Calculated properties

formula	symmetry	theory	mean hole effective mass m_h* [m_0]
NiO2	R-3m	r2SCAN+rVV10, averaged at 300 K	3.537